First-principles data

At the HSE06 level, gallium-site silver (Ag_Ga) in InGaZnO4 (space group P2/m) (with its cations ordered, net spin 1 μB at charge +1 and 0 μB at charge 0) (remark: from an extrapolated curve; such barriers missed their lab check, and real ones can be far lower) shows a ΔEb for electron capture, q = +1 (classical, from potential energy curves along the configuration coordinate) of 1.16 eV, an Eb (Marcus), electron capture, q = +1 of 1.16 eV and a non-radiative hole-capture barrier by Marcus theory, starting from charge state 0 of 0.08 eV.